Simulation summary

Compound	System	Theory	Remark	Result
the reaction ScHBr2* + H* → ScBr2* + H2* on Al/Sc-terminated Al3Sc(111)	-	optB88-vdW//rev-vdW-DF2	this method puts whole depositions too far uphill	reaction energy at infinite separation of the adsorbed species 0.53 eV
amorphous HfO2 with 6.7 OH per nm²	reaction BuPO3H2 → PC4H10O3* + H* (BuPO3H2 = butylphosphonic acid), 1.19 nm² cell	r²SCAN+rVV10	not checked against measurements; one patch of a glass that a learned potential made	final-state energy with products adsorbed, relative to reactants at infinite separation -2.49 eV
elementary step CCHCHCHCCHC* + O* → CCHCCHCHCC* + OH* on Ru(10-11)	-	optB88-vdW//rev-vdW-DF2	not checked against measurements	reaction energy at infinite separation of the adsorbed species 0.70 eV
CH₃CH₂CH₃(ads) → CH₃CH₂CH₂(ads) + H(ads) on Al-terminated θ-phase CuAl₂(001)	-	rev-vdW-DF2	not checked against measurements	reaction energy at infinite separation of the adsorbed species 0.29 eV
pristine C54-TiSi₂(001)	reaction Ru(tmm)(CO)3 → Ru(tmm)(CO)2* + CO* (with further changes of bonds; Ru(tmm)(CO)3 = tricarbonyl(trimethylenemethane)ruthenium), 1.57 nm² supercell	RPBE//r²SCAN+rVV10	not checked against measurements; other bonds change too; the slab has a lower form	reaction energy from the separated reactants to the adsorbed products, with the surface annealed -1.31 eV
clean GaAs(001) with the β2(2×4) reconstruction	reaction GaCl3(g) → GaCl2* + Cl* (dissociative adsorption; GaCl2 goes to the Ga atom and Cl to the As atom) at a threefold atom at the trench's edge and the dimer atom that it bears (bare Ga and bare As), 2.55 nm² surface cell	ωB97M-V//r²SCAN+rVV10	not checked against measurements; one fragment hasn't reached its own site; other bonds change too	reaction energy relative to the separated reactants 0.22 eV
O–Si bond cleavage in adsorbed SiO, leaving O* and Si*, on IrAl(110) with mixed Al/Ir termination	-	r²SCAN+rVV10//rev-vdW-DF2	not checked against measurements; a pose that displaces a surface atom is lower	reaction energy at infinite separation of the adsorbed species 0.23 eV
amorphous SiO2 with 4.1 OH per nm²	reaction O-H* + Mo(cht)(CO)3 → O-Mo(CO)3(cht·H)* (Mo(cht)(CO)3 = tricarbonyl(cycloheptatriene)molybdenum) at a full inhibitor layer of butylphosphonic acid (bound by BuPO3H2 + OH* → PC4H10O3* + H2O; 3.4 per nm²), 1.45 nm² cell	optB88-vdW//r²SCAN+rVV10	not checked against measurements; one patch of a glass that a learned potential made; the slab has a lower form	final-state energy with products adsorbed, relative to reactants at infinite separation 0.84 eV